Calculated properties

According to rev-vdW-DF2//r2SCAN+rVV10, tris(acetylacetonato)iridium adsorbed on a full inhibitor layer of (dimethylamino)trimethylsilane (bound by SiMe3(NMe2) + H* → SiC3H9* + C2H7N; 0.7 per nm²) on methylated amorphous SiO2 (a model of SiOCH), with 2.8 Si-CH3 and 1.4 OH per nm² (1.45 nm² cell) (remark: not checked against measurements; crowded by its periodic images; one patch of a glass that a learned potential made; the slab may have a lower form) has an adsorption energy for molecular (undissociated) adsorption, negative if favourable of -0.89 eV.

At the HSE06-D3(BJ)//r2SCAN+rVV10 level, H2O adsorbed on a full inhibitor layer of ethanol (bound by EtOH + OH* → C2H5O* + H2O; 5.4 per nm²) on amorphous Al2O3 with 7.2 OH per nm² (1.11 nm² cell) (remark: r2SCAN+rVV10 missed its lab check on layers' densities and losses; one patch of a glass that a learned potential made; the reference surface relaxed to a lower form; the slab has a lower form) shows an adsorption energy for molecular (undissociated) adsorption, negative if favourable of -0.74 eV.

According to optB88-vdW//r2SCAN+rVV10, bis(ethylbenzene)molybdenum adsorbed on a full inhibitor layer of acetylacetone (enol) (bound by Hacac → C5H7O2* + ½ H2; 2.7 per nm²) on bare W(110) surface (1.48 nm² supercell) (remark: not checked against measurements) has an adsorption energy for molecular (undissociated) adsorption, negative if favourable of -0.94 eV.

At the optB88-vdW//r2SCAN+rVV10 level, MoCl5 adsorbed on a full inhibitor layer of butylphosphonic acid (bound by BuPO3H2 → PC4H10O3* + ½ H2; 5.7 per nm²) on bare Ru(0001) surface (1.57 nm² supercell) (remark: not checked against measurements; the adsorbed precursor is ionized, so this holds only at about one per cell; the reference layer relaxed to a lower form) shows an adsorption energy for molecular (undissociated) adsorption, negative if favourable of -1.70 eV.

At the rev-vdW-DF2//r2SCAN+rVV10 level, tetrakis(ethylmethylamido)hafnium adsorbed on a full inhibitor layer of (dimethylamino)trimethylsilane (bound by SiMe3(NMe2) + H* → SiC3H9* + C2H7N; 2.5 per nm²), less one molecule per cell, on OH-terminated amorphous HfO$_{2}$ (6.7 OH nm⁻²) (1.19 nm² supercell) (remark: not checked against measurements; crowded by its periodic images; one patch of a glass that a learned potential made) shows an adsorption energy for molecular (undissociated) adsorption, negative if favourable of -1.02 eV.

According to rev-vdW-DF2//r2SCAN+rVV10, (cyclopentadienyl)tris(dimethylamido)hafnium adsorbed on a full inhibitor layer of hexafluoroacetylacetone (enol) (bound by Hhfac + NH2* → C5HO2F6* + NH3; 1.7 per nm²), less one molecule per cell, on amorphous Si$_{3}$N$_{4}$ with surface densities of 4.3 NH$_{2}$ and 4.3 NH per nm² (1.16 nm² supercell) (remark: not checked against measurements; one patch of a glass that a learned potential made; the slab has a lower form) has an adsorption energy for molecular (undissociated) adsorption, negative if favourable of -0.97 eV.

At the optB88-vdW//r2SCAN+rVV10 level, MoOF4 adsorbed on a full inhibitor layer of aniline (bound by aniline → C6H6N* + ½ H2; 2.6 per nm²), less one molecule per cell, on bare Mo(110) surface (1.54 nm² supercell) (remark: not checked against measurements) shows an adsorption energy for molecular (undissociated) adsorption, negative if favourable of -4.36 eV.

According to r2SCAN+rVV10, pentakis(dimethylamido)tantalum adsorbed on TiN(111) covered by a complete O layer continuing the N sublattice, with H on one third of the O atoms (0.93 nm² supercell) (remark: not checked against measurements) has an adsorption energy for molecular (undissociated) adsorption, negative if favourable of -1.12 eV.